DFT-r2SCAN gives Sc4O5 (space group No. 87) (spin-orbit: if heavy) a resistivity at 300 K of a square wire 8 nm wide in r2SCAN, with any correction for spin-orbit coupling of 30.2 μΩ cm.
DFT-r2SCAN gives ZnSbAs (space group No. 92) a magnetic moment of 0.00 μB per atom.